Computed values

## (11-20)-oriented rhombohedral InGaTe2 surface [R-3m, No. 166], film thickness 4.2 Å
MS2 results
remark: doubtful: it includes the strain energy of another functional's geometry
surface energy: 0.20 J/m²